DFT results

strontium-doped tetragonal Hf0.5Zr0.5O2 (space group P42/nmc) with Sr on 3.12% of its cation sites and compensating vacancies on 1.56% of its O sites (coherent with the (111) plane of the polar phase at +1% biaxial strain, in its own most stable orientation, one SQS supercell (Zr16Hf15SrO63)) was studied in r2SCAN+rVV10 (remark: the tetragonal cell is distorted, and is tetragonal only on average), where its mean Born dynamical charge of Sr equals 2.59 e, its mean Born dynamical charge of Hf equals 5.26 e, its mean Born dynamical charge of Zr equals 5.38 e and its mean Born dynamical charge of O equals -2.66 e.